Calculated properties

- GeSb(PO4)3 (R-3): r²SCAN calculated density 3.78 g/cc, decomposition energy ΔEd (compound minus competing phases) -3 meV per atom, E_coh per atom 5.07 eV per atom
- Mn4NiBiTe (#46): r²SCAN calculated density 7.49 g/cc, E_coh per atom 3.33 eV per atom, total DOS at the Fermi energy 0.203 per eV per atom
- ordered NiAs0.5P0.5 (#14): r²SCAN calculated density 6.93 g/cc, decomposition energy ΔEd (compound minus competing phases) 51 meV per atom, E_coh per atom 4.26 eV per atom, total DOS at the Fermi energy 0.33 per eV per atom
- ordered Mg0.75Zn0.25O (#8): r²SCAN calculated density 3.56 g/cc, decomposition energy ΔEd (compound minus competing phases) 82 meV per atom, E_coh per atom 4.80 eV per atom
- Ag15Al16SbTe8S24 (P1), no spin: r2SCANh calculated density 4.37 g/cc
- BaCu2TiS4 (#40): r2SCAN+rVV10 calculated density 4.22 g/cc, E_coh per atom 4.83 eV per atom
- Sn3Ge(PO4)4 (P21): r²SCAN calculated density 4.21 g/cc, decomposition energy ΔEd (compound minus competing phases) 8 meV per atom, E_coh per atom 5.13 eV per atom
- ThSiS4 (#14): GGA-PBEsol calculated density 4.89 g/cc, decomposition energy ΔEd (compound minus competing phases) 69 meV per atom
- Ni4ZnGa3Pb (#129): GGA-PBEsol calculated density 9.67 g/cc, decomposition energy ΔEd (compound minus competing phases) 75 meV per atom, total DOS at the Fermi energy 0.49 per eV per atom
- TaAl3 (Pm-3m): r²SCAN calculated density 6.94 g/cc, decomposition energy ΔEd (compound minus competing phases) 178 meV per atom, E_coh per atom 4.87 eV per atom, total DOS at the Fermi energy 0.52 per eV per atom; vs measured: TaAl3 (DO22, I4/mmm): cohesive energy 4.79 eV per atom (derived from heat of formation); TaAl3 (I4/mmm): density 6.92 g/cm³ (X-ray density)
- 2H beta-gallium selenide: r2SCAN+rVV10 calculated density 5.03 g/cc, decomposition energy ΔEd (compound minus competing phases) -90 meV per atom, E_coh per atom 3.53 eV per atom; vs measured: density 5.03 g/cm³ (hexagonal)
- PdSn2 (#225): GGA-PBEsol calculated density 8.53 g/cc, decomposition energy ΔEd (compound minus competing phases) 13 meV per atom, total DOS at the Fermi energy 0.38 per eV per atom
- hexagonal Mn5Ge3 (#193): revTPSS calculated density 7.74 g/cc, total DOS at the Fermi energy 0.60 per eV per atom
- Cs4Li4Cu2Ga2Se5S3 (C2): r²SCAN calculated density 4.38 g/cc, decomposition energy ΔEd (compound minus competing phases) 19 meV per atom, E_coh per atom 3.40 eV per atom
- NaInTe2 (#140): r2SCAN+rVV10 calculated density 5.29 g/cc, E_coh per atom 2.93 eV per atom
- Ba2AgP (Fm-3m): r2SCAN+rVV10 calculated density 5.64 g/cc, decomposition energy ΔEd (compound minus competing phases) 97 meV per atom, E_coh per atom 3.58 eV per atom